gas-phase ion-pair formation e⁻ + Hf(OMe)4(CO) → Hf(OMe)4⁻ + CO⁺ + e⁻ by ωB97M-V//ωB97X-D3(BJ) (remark: not checked against measurements) → reaction threshold energy from thermochemistry at 0 K 15.09 eV
gas-phase dissociative ionization e⁻ + c-C4H2F4 → C4HF4⁺ (SMILES FC1(F)[C]=CC1(F)F) (rearranged) + H + 2 e⁻, parent molecule: 3,3,4,4-tetrafluorocyclobutene by B2GP-PLYP-D3(BJ)//ωB97X-D3(BJ) (remark: this method's mean absolute error is over its lab check's limit) → reaction threshold energy from thermochemistry at 0 K 12.50 eV
the gas-phase ion-pair formation e⁻ + SeOCl → SeCl⁺ + O⁻ + e⁻ by CCSD(T)//ωB97X-D3(BJ) (remark: not checked against measurements) → reaction threshold energy from thermochemistry at 0 K 11.86 eV
the gas-phase dissociative electron attachment e⁻ + SnH2(OH)2 → SnH2(OH)⁻ + OH by PBE0-D3(BJ)//ωB97X-D3(BJ) (remark: not checked against measurements) → reaction threshold energy from thermochemistry at 0 K 1.80 eV
gas-phase DEA channel Nb(SH)2 + e⁻ → Nb(SH)⁻ + SH by B2GP-PLYP-D3(BJ)//ωB97X-D3(BJ) (remark: not checked against measurements; a ground state's spin is unsure; spin-contaminated) → reaction threshold energy from thermochemistry at 0 K 2.94 eV
the gas-phase dissociative electron attachment e⁻ + SbHF2 → SbHF + F⁻ by CCSD(T)//ωB97X-D3(BJ) (remark: not checked against measurements) → reaction threshold energy from thermochemistry at 0 K 1.36 eV
the gas-phase dissociative ionization e⁻ + Ru(CO)(CNMe) → Ru(CNMe)⁺ + CO + 2 e⁻, CNMe: methyl isocyanide by CCSD(T)//ωB97X-D3(BJ) (remark: not checked against measurements; a large triples correction; a ground state's spin is unsure) → reaction threshold energy from thermochemistry at 0 K 8.38 eV
dissociative electron capture by Fe(CO)(NO) in the gas phase giving Fe(CO) + NO⁻ by B2GP-PLYP-D3(BJ)//ωB97X-D3(BJ) (remark: not checked against measurements; the double hybrid and the other functionals disagree; a ground state's spin is unsure) → reaction threshold energy from thermochemistry at 0 K 1.45 eV
gas-phase dissociative electron attachment e⁻ + TaCl4(acac) → TaCl4 + acac⁻, acac: acetylacetonato by B2GP-PLYP-D3(BJ)//ωB97X-D3(BJ) (remark: not checked against measurements) → reaction threshold energy from thermochemistry at 0 K 1.83 eV
gas-phase dissociative ionization e⁻ + BH2(NMe2) → BH2⁺ + NMe2 + 2 e⁻ by ωB97M-V//ωB97X-D3(BJ) (remark: not checked against measurements) → reaction threshold energy from thermochemistry at 0 K 13.85 eV
dissociative electron ionisation of isolated NiPr to (CH3)2CN⁺ + H + 2e⁻ (cation rearranged), parent molecule: isopropylnitrene by B2GP-PLYP-D3(BJ)//ωB97X-D3(BJ) (remark: not checked against measurements) → reaction threshold energy from thermochemistry at 0 K 7.23 eV
electron-attachment-induced fragmentation of vapor-phase SiHBrI into SiHBr⁻ and neutral I by PBE0-D3(BJ)//ωB97X-D3(BJ) (remark: not checked against measurements) → reaction threshold energy from thermochemistry at 0 K 0.72 eV
the gas-phase dissociative electron attachment e⁻ + WF5(OH) → WF4(OH)⁻ + F by ωB97M-V//ωB97X-D3(BJ) (remark: not checked against measurements; a ground state's spin is unsure) → reaction threshold energy from thermochemistry at 0 K 2.74 eV
gas-phase ion-pair formation e⁻ + SiPh(OMe)3 → SiPh(OMe)2⁺ + OCH3⁻ + e⁻ by r2SCAN-D4//ωB97X-D3(BJ) (remark: not checked against measurements) → reaction threshold energy from thermochemistry at 0 K 9.28 eV
the gas-phase dissociative electron attachment e⁻ + PCl5 → PCl4⁻ + Cl by r2SCAN-D4//ωB97X-D3(BJ) (remark: not checked against measurements) → reaction threshold energy from thermochemistry at 0 K -1.31 eV
gas-phase dissociative ionization e⁻ + SbMe2(iPr) → SbMe(iPr)⁺ + CH3 + 2 e⁻ by r2SCAN-D4//ωB97X-D3(BJ) (remark: not checked against measurements) → reaction threshold energy from thermochemistry at 0 K 9.57 eV
gas-phase dissociative electron attachment e⁻ + Ir(hfac)(C2H4)2 → Ir(C2H4)2⁻ + hfac, hfac: hexafluoroacetylacetonato by PBE0-D3(BJ)//ωB97X-D3(BJ) (remark: not checked against measurements) → reaction threshold energy from thermochemistry at 0 K 3.26 eV
the gas-phase dissociative electron attachment e⁻ + BBrI2 → BBrI⁻ + I by PBE0-D3(BJ)//ωB97X-D3(BJ) (remark: not checked against measurements) → reaction threshold energy from thermochemistry at 0 K 1.76 eV
gas-phase dissociative ionization e⁻ + InCl2(dmae) → InCl2 + dmae⁺ (rearranged) + 2 e⁻, dmae: 2-dimethylaminoethoxo by B2GP-PLYP-D3(BJ)//ωB97X-D3(BJ) (remark: not checked against measurements) → reaction threshold energy from thermochemistry at 0 K 8.90 eV
ionizing electron–TeH(SiH3) collision producing TeH + SiH3⁺ + 2e in the gas phase by PBE0-D3(BJ)//ωB97X-D3(BJ) (remark: not checked against measurements) → reaction threshold energy from thermochemistry at 0 K 10.85 eV
gas-phase dissociative ionization e⁻ + Hf(NMe2)(OMe) → Hf(OMe)⁺ + NMe2 + 2 e⁻ by PBE0-D3(BJ)//ωB97X-D3(BJ) (remark: not checked against measurements) → reaction threshold energy from thermochemistry at 0 K 9.89 eV
loss of a neutral N atom on electron ionization of gaseous N(OH) to leave OH⁺ and 2 free electrons by ωB97M-V//ωB97X-D3(BJ) (remark: not checked against measurements) → reaction threshold energy from thermochemistry at 0 K 16.12 eV
appearance of O⁺ from gaseous NiOF under electron impact (co-products: NiF + 2 e⁻) by PBE0-D3(BJ)//ωB97X-D3(BJ) (remark: not checked against measurements) → reaction threshold energy from thermochemistry at 0 K 17.80 eV
gas-phase dissociative electron attachment e⁻ + WO2(NMe2) → WO(NMe2)⁻ + O by B2GP-PLYP-D3(BJ)//ωB97X-D3(BJ) (remark: not checked against measurements; a ground state's spin is unsure) → reaction threshold energy from thermochemistry at 0 K 6.60 eV
gas-phase dissociative ionization e⁻ + Zn(dmae)2 → Zn(dmae)⁺ + dmae + 2 e⁻, dmae: 2-dimethylaminoethoxo by PBE0-D3(BJ)//ωB97X-D3(BJ) (remark: not checked against measurements) → reaction threshold energy from thermochemistry at 0 K 10.56 eV
dipolar dissociation (DD) channel e⁻ + As(O)H → O⁻ + [AsH]⁺ + e⁻ (gas phase) by PBE0-D3(BJ)//ωB97X-D3(BJ) (remark: not checked against measurements) → reaction threshold energy from thermochemistry at 0 K 12.67 eV
electron-attachment-induced fragmentation of vapor-phase IrH(CO)3 into Ir(CO)3⁻ and neutral H by PBE0-D3(BJ)//ωB97X-D3(BJ) (remark: not checked against measurements) → reaction threshold energy from thermochemistry at 0 K 0.66 eV
the gas-phase dissociative ionization e⁻ + ScCl2I → ScCl2⁺ + I + 2 e⁻ by ωB97M-V//ωB97X-D3(BJ) (remark: not checked against measurements) → reaction threshold energy from thermochemistry at 0 K 10.68 eV
gas-phase dissociative electron attachment e⁻ + ZnMeEt → ZnMe⁻ + C2H5 by CCSD(T)//ωB97X-D3(BJ) (remark: not checked against measurements) → reaction threshold energy from thermochemistry at 0 K 2.15 eV
the gas-phase dissociative ionization e⁻ + CF3CH2 → CF3 + CH2⁺ + 2 e⁻, parent molecule: 2,2,2-trifluoroethyl radical by B2GP-PLYP-D3(BJ)//ωB97X-D3(BJ) (remark: not checked against measurements) → reaction threshold energy from thermochemistry at 0 K 14.77 eV
electron-attachment-induced fragmentation of vapor-phase ZrI2 into ZrI⁻ and neutral I by ωB97M-V//ωB97X-D3(BJ) (remark: not checked against measurements) → reaction threshold energy from thermochemistry at 0 K 2.54 eV
gas-phase dissociative ionization e⁻ + InMe2(AsH3) → InMe(AsH3)⁺ + CH3 + 2 e⁻ by r2SCAN-D4//ωB97X-D3(BJ) (remark: not checked against measurements) → reaction threshold energy from thermochemistry at 0 K 7.88 eV